First-principles data

acac* + N$_{2}$H$_{4}$* → Hacac* + NH$_{2}$NH* on Mo(111), Hacac: acetylacetone (enol), acac: acetylacetonate by optB88-vdW//rev-vdW-DF2 (remark: not checked against measurements) → surface reaction energy ΔE, each adsorbate in its own cell -0.07 eV
reaction Al(CH3CH(CH2)CH3)(MeCp)* → Al(MeCp)* + CH3CH(CH2)CH3* on Al/Sc-terminated Al3Sc(111) by r²SCAN+rVV10//rev-vdW-DF2 (remark: this method puts whole depositions too far uphill) → surface reaction energy ΔE, each adsorbate in its own cell -0.31 eV
reaction Co(cyclo[CCHCHCHCH])(Cp)* → Co(Cp)* + cyclo[CCHCHCHCH]* on Co/Si-terminated CoSi(100) by rev-vdW-DF2 (remark: this method puts whole depositions too far uphill) → surface reaction energy ΔE, each adsorbate in its own cell -0.30 eV
the reaction CH3CH2CH2* → CH3CHCH2* + H* on Ru(0001) by optB88-vdW//rev-vdW-DF2 (remark: not checked against measurements) → surface reaction energy ΔE, each adsorbate in its own cell -0.46 eV
reaction Ir(EtCp)* + O* → Ir(cyclo[C(CHCH3)CHCHCHCH])* + OH* on Ir(211) by RPBE//rev-vdW-DF2 (remark: this method puts whole depositions too far uphill) → surface reaction energy ΔE, each adsorbate in its own cell -0.44 eV
elementary step CHC(O)CHC(C)O* + * → CC(O)CHC(C)O* + H* on Rh(211) by r²SCAN+rVV10//rev-vdW-DF2 (remark: not checked against measurements; the slab's lower magnetic state isn't used) → surface reaction energy ΔE, each adsorbate in its own cell -0.66 eV
amorphous Si$_{3}$N$_{4}$, surface groups: 4.3 NH$_{2}$/nm² + 4.3 NH/nm², reaction N-H* + HfCl4 → N-HfCl3* + HCl at a full inhibitor layer of methanesulfonic acid (bound by MeSO3H + NH2* → CH3SO3* + NH3; 3.4 per nm²), less one molecule per cell,, simulation cell cross-section 1.16 nm² by optB88-vdW//r²SCAN+rVV10 (remark: not checked against measurements; its edge-sharing tetrahedra may be unusually reactive; one patch of a glass that a learned potential made; the slab has a lower form) → final-state energy with products adsorbed, relative to reactants at infinite separation -0.54 eV, overall reaction energy, separated reactants to separated products -0.06 eV
CH3C(CH2)CH3 ligand transfer from adsorbed Ti(CH3C(CH2)CH3)I3 to the Al-terminated γ-TiAl(110) surface to leave adsorbed TiI3 by optB88-vdW//rev-vdW-DF2 (remark: this method puts whole depositions too far uphill) → surface reaction energy ΔE, each adsorbate in its own cell -0.27 eV
elementary step *SiCl$_{3}$OC(CH$_{3}$)(CHC(CH$_{3}$)(O)) → *acac + *SiCl$_{3}$ over IrSi(011) (Si-terminated, cell with b < a < c), acac: acetylacetonate by optB88-vdW//rev-vdW-DF2 (remark: not checked against measurements; a lower, chelated state may have been missed) → surface reaction energy ΔE, each adsorbate in its own cell -0.48 eV
Cl-terminated Ge(111) with one Cl per top-layer Ge atom, etch step (*Ge)GeCl3 → *GeCl + GeCl2(g) (GeCl2 leaving; once the site has reacted with 2 HCl), 1.25 nm^2 surface supercell by rev-vdW-DF2//r²SCAN+rVV10 (remark: not checked against measurements; includes the strain of a crowded layer) → energy change of the surface reaction up to the adsorbed products, without desorption -0.56 eV
H-terminated Si$_{0.5}$Ge$_{0.5}$(100)-(2×1) (one H per dimer atom), reaction SiH4 → SiH3* + H* (opening one of the surface's Si-Ge bonds), simulation cell cross-section 1.22 nm² by HSE06-D3(BJ)//r²SCAN+rVV10 (remark: not checked against measurements; one random arrangement of the alloy) → final-state energy with products adsorbed, relative to reactants at infinite separation -0.36 eV
CCN_ads → C2_ads + N_ads on aluminum-terminated RuAl(100) by RPBE//rev-vdW-DF2 (remark: not checked against measurements) → surface reaction energy ΔE, each adsorbate in its own cell 0.57 eV
the reaction CH3CH2CH2CH3* → CH3CH2CH2CH2* + H* on Al-terminated Al3Ti(110) by RPBE//rev-vdW-DF2 (remark: not checked against measurements) → surface reaction energy ΔE, each adsorbate in its own cell 0.84 eV
amorphous HfO$_{2}$ with 6.7 OH/nm², reaction O-H* + Hf(MeCp)2Me(OMe) → O-Hf(MeCp)2(OMe)* + CH4 (Hf(MeCp)2Me(OMe) = methoxo(methyl)bis(methylcyclopentadienyl)hafnium) at a full inhibitor layer of butanethiol (bound by BuSH + OH* → C4H9S* + H2O; 3.3 per nm²), simulation cell cross-section 1.19 nm² by rev-vdW-DF2//r²SCAN+rVV10 (remark: not checked against measurements; a surface atom is drawn up, over an unknown barrier; one patch of a glass that a learned potential made; the separated products may be too high) → overall reaction energy, separated reactants to separated products -0.29 eV
hydroxylated m-ZrO$_{2}$($\bar{1}$11) with 4.5 bridging OH/nm², reaction O-H* + HfCl4 → O-HfCl3* + HCl at a full inhibitor layer of aniline (bound by aniline + OH* → C6H6N* + H2O; 2.3 per nm²), simulation cell cross-section 1.33 nm² by optB88-vdW//r²SCAN+rVV10 (remark: not checked against measurements; the separated products may be too high) → overall reaction energy, separated reactants to separated products -1.22 eV
otherwise H-covered Si(001)-2×1, calculated in a cell of four dimers, reaction Cl* + H* → HCl(g) (recombinative desorption) at neighbouring atoms of two dimers in one row (Si-Cl and Si-H), periodic surface cell, 1.18 nm² by r²SCAN+rVV10 (remark: not checked against measurements) → reaction energy with products at infinite separation 3.16 eV, pre-desorption reaction energy (to adsorbed products) 3.11 eV, product desorption energy 0.04 eV
the reaction SiHOH* → SiOH* + H* on Si-terminated tetragonal WSi2(112) by optB88-vdW//rev-vdW-DF2 (remark: not checked against measurements) → surface reaction energy ΔE, each adsorbate in its own cell -0.04 eV
amorphous SiO2 with 4.1 OH per nm², reaction O-H* + MoOF4 → O-MoF4(OH)*, 1.45 nm² cell by HSE06-D3(BJ)//r²SCAN+rVV10 (remark: not checked against measurements; one patch of a glass that a learned potential made; the slab has a lower form) → final-state energy with products adsorbed, relative to reactants at infinite separation -0.20 eV
H-covered Si(001)-2×1, with one Ga atom as the first atom's partner in its dimer, reaction H* + H* → H2(g) (recombinative desorption) at neighbouring atoms of two dimers in one row (Si-H and Si-H), no H on Ga, 2.36 nm² cell by rev-vdW-DF2//r²SCAN+rVV10 (remark: not checked against measurements) → reaction energy with products at infinite separation 2.19 eV, pre-desorption reaction energy (to adsorbed products) 2.10 eV, product desorption energy 0.08 eV
phosphosilicate glass with one P to eight Si (modelled as Si32P4O74), reaction P=O + NH3 → P(NH2)-OH of one molecule with one P=O bond, at one 1.45 Å bond picked as typical, with the attacked P bonded to 4 O, and the double bond's O to 1 P by r²SCAN on r²SCAN+rVV10 geometries (remark: the same calculation in r2SCAN+rVV10 missed its lab check on reaction energies; the glass is a bond-switching model; other bonds change too) → net reaction energy E$_{rxn}$ (reference: molecule in vacuum and empty glass matrix, negative values favorable) 0.79 eV
Cl-covered Ge(001)-2×1, reaction C (second layer) + Ge (top layer) → C (top layer) + Ge (second layer) (direct exchange between the top two layers; the two bonded atoms swap places directly, with no adatom or vacancy to help), 2.56 nm² cell by rev-vdW-DF2//r²SCAN+rVV10 (remark: not checked against measurements) → energy of reaction 0.56 eV
bare TiN(100), reaction MoF6 → MoF5* + F* at a full inhibitor layer of aniline (bound by aniline → C6H6N* + ½ H2; 4.5 per nm²), less one molecule per cell,, 1.78 nm² cell by optB88-vdW//r²SCAN+rVV10 (remark: not checked against measurements) → final-state energy with products adsorbed, relative to reactants at infinite separation -5.35 eV
Pt(111) with 3.7 O/nm² on the terrace, etch step *PtO + *O → PtO2(g) (the Pt is an adatom, and takes O from the terrace), 1.07 nm^2 surface supercell by r²SCAN+rVV10 (remark: not checked against measurements; its electronic state is in doubt; the path was followed in a higher electronic state) → energy change of the surface reaction up to the adsorbed products, without desorption -0.23 eV, E$_{des}$ of the gaseous product 2.59 eV
the reaction HCl* + O* → OH* + Cl* on Cu(111) by rev-vdW-DF2 (remark: not checked against measurements) → surface reaction energy ΔE, each adsorbate in its own cell -1.69 eV
the reaction CH3N(CH2)CCH2* → CH2CN(CH2)CH2* + H* on Si-terminated NiSi2(111) by optB88-vdW//rev-vdW-DF2 (remark: not checked against measurements) → surface reaction energy ΔE, each adsorbate in its own cell 0.09 eV
reaction Al(dmap)Cl* → AlCl* + dmap* on Al/Ni-terminated NiAl(110), dmap: 1-dimethylamino-2-propoxide by optB88-vdW//rev-vdW-DF2 (remark: this method puts whole depositions too far uphill) → surface reaction energy ΔE, each adsorbate in its own cell 1.08 eV
reaction HCl* → Cl* + H* on Ni/Si-terminated NiSi(111) precovered with 2.6 Si per nm², cell cross-section 1.16 nm^2 by RPBE//rev-vdW-DF2 (remark: not checked against measurements) → surface reaction energy ΔE, each adsorbate in its own cell -1.30 eV
MoCl$_{5}$* → MoCl$_{4}$* + Cl* on the Si-terminated (10$\bar{1}$1) surface of hexagonal MoSi$_{2}$ by r²SCAN+rVV10//rev-vdW-DF2 (remark: this method puts whole depositions too far uphill; the surface itself rearranges) → surface reaction energy ΔE, each adsorbate in its own cell -0.51 eV
reaction Ta(N(CH3)2)2* + H* → Ta(N(CH3)2)* + HN(CH3)2* on Al-terminated Al3Ta(110) by optB88-vdW//rev-vdW-DF2 (remark: this method puts whole depositions too far uphill) → surface reaction energy ΔE, each adsorbate in its own cell 0.41 eV
amorphous SiOₓ with x = 1.75 (modelled as Si40O70), reaction Si-O + HF → Si-F + H-O of one molecule with one Si-O bond, at one 1.63 Å bond picked as typical, with the attacked Si bonded to 3 O and 1 Si, and the leaving O to 2 Si at an angle of 147° to the bond by r²SCAN on r²SCAN+rVV10 geometries (remark: the same calculation in r2SCAN+rVV10 missed its lab check on reaction energies; the glass is a bond-switching model; the attacked bond doesn't fully break) → net reaction energy E$_{rxn}$ (reference: molecule in vacuum and empty glass matrix, negative values favorable) 0.71 eV
the reaction SiHCl2* → SiCl2* + H* on Ni(111) by RPBE//rev-vdW-DF2 (remark: not checked against measurements) → surface reaction energy ΔE, each adsorbate in its own cell -0.73 eV
hydroxylated rutile-SnO$_{2}$(110) carrying 4.7 terminal OH nm⁻² and 4.7 bridging OH nm⁻², reaction O-H* + O-GaMe2* → (O)2GaMe* + CH4 (later ligand exchange; following O-H* + GaMe3 → O-GaMe2* + CH4; the grafted Ga is bonded to one O and one OH of the surface), periodic surface cell, 1.29 nm² by RPBE//r²SCAN+rVV10 (remark: not checked against measurements; sensitive to the slab's thickness) → reaction energy to infinitely separated products (best site among those sampled) -0.24 eV